r²SCAN run on Y3Pt2Zn9 (C2/m, no. 12), neutral V_Zn (9-fold site), 28-atom host supercell finished: mean outward shift of the defect site's first shell of neighbours = -0.077 Å, largest shift of a host atom = 0.396 Å
HSE run on Ti6AuGa5(001) surface (Immm, no. 71), 17.7 Å thick finished: density of states within about 0.2 eV of the Fermi level = 0.567 states/eV per atom